DFT results

At the r2SCAN+rVV10 level, Ag2BiCl5 (C2/c) shows a calculated band gap of 2.4 eV.
At the r²SCAN level, Sc4CoPt2Zn (R-3m) shows a volume of 17 Å³/atom.